β-Si3N4 (P63/m), C on Si's site next to interstitial O, charge -1, spin 1/2, about C1 symmetry, nucleus: N with 3 Si at 1.72 to 1.76 Å, 2.92 Å from the atom with the most spin; DFT-HSE06 (remark: this charge is never the stable one); ¹⁴N principal hyperfine coupling constant (smallest in magnitude) 0.32 MHz; intermediate-magnitude principal value of the ¹⁴N hyperfine tensor 0.32 MHz; principal ¹⁴N hyperfine coupling constant of largest magnitude 8.87 MHz; core-polarization correction to the ¹⁴N Fermi-contact hyperfine coupling -2.67 MHz
aluminum nitride, Ge-on-N substitution, charge +2, spin 3/2, about C3v symmetry, nucleus: N with 4 Al at 1.84 to 1.91 Å, 3.17 Å from the atom with the most spin, mean of 6 alike; DFT-HSE06; ¹⁴N principal hyperfine coupling constant (smallest in magnitude) 2.18 MHz; intermediate-magnitude principal value of the ¹⁴N hyperfine tensor 2.20 MHz; principal ¹⁴N hyperfine coupling constant of largest magnitude 5.94 MHz; core-polarization correction to the ¹⁴N Fermi-contact hyperfine coupling -1.11 MHz